crystal	symmetry	functional	theoretical band gap [eV]
Ca2Zn2As2S	R-3m	G0W0 with spin-orbit coupling	1.86
Ba1 H1 Lu1 O2	Imma, no. 74	HSEsol	4.00